First-principles data

Hf3Bi on a-Al2O3 by DFT (r2SCAN) (remark: a learned potential made the glass) → Φ_m of the separated electrode 3.74 eV, unrelaxed work of separation 1.44 J/m2
Mn3Rh on a-Al2O3 by DFT (r2SCAN) (remark: a learned potential made the glass) → Φ_m of the separated electrode 4.42 eV, unrelaxed work of separation 1.66 J/m2
Pt3Mg on a-HfSiO4 by DFT (r2SCAN) (remark: a learned potential made the glass) → Φ_m of the separated electrode 3.77 eV, unrelaxed work of separation 1.44 J/m2
Mg3La on amorphous HfO2 by DFT (r2SCAN) (remark: a learned potential made the glass) → Φ_m of the separated electrode 3.06 eV
Hf3Mo on a-ZrO2 by DFT (r2SCAN) (remark: a learned potential made the glass) → Φ_m of the separated electrode 3.57 eV, unrelaxed work of separation 4.22 J/m2
Nb3Ba on a-ZrO2 by DFT (r2SCAN) (remark: a learned potential made the glass) → Φ_m of the separated electrode 2.49 eV, unrelaxed work of separation 2.56 J/m2
Pt3Be on amorphous ZrO2 by DFT (r2SCAN) (remark: a learned potential made the glass) → Φ_m of the separated electrode 4.99 eV, unrelaxed work of separation 2.05 J/m2
Al3Lu on a-Al2O3 by DFT (r2SCAN) (remark: a learned potential made the glass) → Φ_m of the separated electrode 3.65 eV, unrelaxed work of separation 1.82 J/m2